First-principles data

When Ca2SrFeO6 in I4/m, no. 87 is calculated with r2SCAN (remark: doubtful), the near-Fermi-level density of states (DOS, window half-width ≈ 0.4 eV) is 0.141 states/eV per atom and the electron spin polarization in an energy window around E_F is -98.73 %.

When V substituting for Sn in chalcopyrite ZnSnP2 in I-42d (1 in 8) is calculated with WC, the net spin magnetic moment per cell is 1 μ_B and the maximum spin magnetic moment on a single atom is 1.209 μ_B.